DFT results

1. TiI adsorbed on Si-terminated C49-TiSi2(021) (axes a < c < b): rev-vdW-DF2 nearest-neighbour Ti_ads–Si_surf distance 2.51 Å, d_min(Ti_ads-Ti_surf) 2.85 Å, d(Ti–I) in the adsorbate 2.59 Å